Calculated properties

A-site-ordered spinel CuInCr₄S₈, As_S (next to 3 Cr and 1 In), 1-in-16 replacement by LDA => net spin magnetic moment per cell 22.91 Bohr magnetons, largest single-site spin moment (m_max) 3.225 Bohr magnetons
ordered Cd₀.₅Zn₀.₅Se₀.₇₅Te₀.₂₅ (R3m, No. 160), Cu_Cd (site 1 of 2), 1-in-8 replacement by PBEsol (remark: doubtful) => net spin magnetic moment per cell 0.186 Bohr magnetons, largest single-site spin moment (m_max) 0.050 Bohr magnetons
ordered HfSe₁.₅Te₀.₅ (Pm, No. 6), Bi_Se (site 2 of 3), 1-in-12 replacement by PET-OMat-S+D3(BJ) (machine-learned potential) => ΔE_sub 2.5 eV
CsLiGeF₆ (C2, No. 5) by TASK => median optical transition energy E_med 17.46 eV
ordered Sn₁.₂₅Ge₀.₇₅Te (Cm, No. 8) by HSE12s+SOC (remark: doubtful: it includes the strain energy of another functional's geometry) => mixing energy relative to Sn₂Te and Ge₂Te in the Cmcm structure 62.95 meV atom⁻¹
ordered TiIn₀.₈Ga₀.₂ (P4/mmm, No. 123), (101) surface, 11.6 Å thick film by HSE06 => electron work function 3.5 eV
TaIrSi (Pnma), neutral Si vacancy, 24-atom cell, from the pure elements by r²SCAN+D3(BJ)-ATM (remark: doubtful: it includes the strain energy of another functional's geometry) => energy of formation 3.7 eV
ordered Hf₀.₂₅Zr₀.₇₅PtPd₂ (I4/mmm, No. 139) by PET-OMAD-S (machine-learned potential) => formation energy -0.9 eV atom⁻¹
ordered Ga₀.₅Al₀.₅Bi (I-42d, No. 122) by PET-OMat-S (machine-learned potential) => elastic stiffness coefficient c44 27.00 GPa, ν (Hill average) 0.253, aggregate compressional wave velocity VP 3.160 km s⁻¹, shear sound speed (polycrystalline) 1.816 km s⁻¹, Debye temperature from elastic wave velocities 185.8 K
LaRhSn2 (P21/m) by r2SCAN => atomic volume 24 Å³ per atom
Mn₂IrGa (P4/mmm, No. 123) by BLYP (remark: not the ground state; doubtful: the average over energy may be far from the value at the Fermi level itself, and can even change the other way) => electronic DOS in a window of about ±0.4 eV centered on the Fermi energy 0.854 states/eV per atom, spin polarization near the Fermi level 4.75 %
AgCu₂MnSe₄ (I-42m, No. 121) by HISS => largest single-site spin moment (m_max) 3.899 Bohr magnetons